{"compound": "MgCdSe2", "space_group": "R3m", "method": "SevenNet-0 (machine-learned potential)", "V/N [Å³/atom]": 28.4}
{"compound": "Ga2CrSe4", "space_group": "P-3m1", "system": "using the CrGa2S4 cell parameters", "method": "TM", "N(E) within ~0.2 eV of E_F [states/eV per atom]": 0.484, "DOS spin polarization near E_F [%]": 49.87, "maximum site-projected spin moment [μ_B]": 3.201}
{"compound": "MnLa2O4", "space_group": "I4/mmm", "method": "PET-OMat-S (machine-learned potential)", "remark": "not the ground state; without LO-TO splitting", "ω_max(Γ) [cm-1]": 498}
{"compound": "Pd4Nb", "space_group": "I4/m", "method": "HSE06", "N(E) within ~0.2 eV of E_F [states/eV per atom]": 0.516, "shear modulus (VRH average) [GPa]": 69.36, "VRH Young's modulus [GPa]": 186.7, "single-crystal elastic constant C11 [GPa]": 272.1, "single-crystal elastic constant C12 [GPa]": 145.4, "single-crystal elastic constant C13 [GPa]": 181.3}